DFT (r2SCAN) predicts that the point defect Cd(Ga) in rock-salt GaN (1/27 substitution) (remark: doubtful) has a net spin moment of the cell of 0.556 μB and a largest spin moment on one atom of 0.048 μB. r2SCAN+rVV10 gives the point defect V(Te)[0] (next to 1 Cr and 3 Cu) in BaCuCrTe3 (space group P2_1/m, monoclinic) (supercell of 24 atoms) a net spin moment of the cell of 12 μB and a largest spin moment on one atom of 3.456 μB. DFT (r2SCAN) predicts that the point defect Si(W) in SrWO4 (space group C2/c, monoclinic) (1/4 substitution) has a net spin moment of the cell of 2 μB and a largest spin moment on one atom of 0.482 μB. r2SCAN+D3(BJ) gives the point defect In(Sn) (site 1 of 3) in HfSn3O8 (space group Cm, monoclinic) (1/9 substitution) a net spin moment of the cell of 1 μB and a largest spin moment on one atom of 0.528 μB. r2SCAN+rVV10 predicts that Sn substituting for Ca in CaMnF6 (space group R-3) (1 in 4) has a net spin moment of the cell of 14 μB and a largest spin moment on one atom of 3.135 μB. DFT (r2SCAN) predicts that the point defect Fe(W) in orthorhombic WO3 (space group Pbcn, orthorhombic) (1/8 substitution) has a net spin moment of the cell of 2 μB and a largest spin moment on one atom of 1.860 μB. GAM predicts that the point defect Mn(V) in α-V2O5 (space group Pmmn, orthorhombic) (with 12.5% manganese) has a net spin moment of the cell of 2 μB and a largest spin moment on one atom of 1.968 μB. DFT (r2SCAN) gives the point defect N(O) (site 3 of 3) in BaMnO3 (space group R3m, rhombohedral) (1/18 substitution) (remark: doubtful) a net spin moment of the cell of 5 μB and a largest spin moment on one atom of 2.570 μB. DFT (r2SCAN) gives the point defect Bi(Sn) in SnS2 (space group I-42d, tetragonal) (1/10 substitution) a net spin moment of the cell of 0.999 μB and a largest spin moment on one atom of 0.148 μB. r2SCAN+D3(BJ)-ATM gives the point defect V(Al)[0] (site 2 of 2) in Ga6Al2AsSb7 (space group P3m1, trigonal) (supercell of 48 atoms) (remark: doubtful) a net spin moment of the cell of 0.407 μB and a largest spin moment on one atom of 0.061 μB. mTASK gives a Re atom occupying a Se lattice site (site 1 of 2) in epsilon-InSe (substitution level 1/16) a net spin moment of the cell of 3 μB and a largest spin moment on one atom of 3.165 μB. hybrid DFT (HSE06) predicts that the point defect Sc(Ca) in orthorhombic CaTiO3 (1/8 substitution) (remark: doubtful) has a net spin moment of the cell of 0.500 μB and a largest spin moment on one atom of 0.058 μB.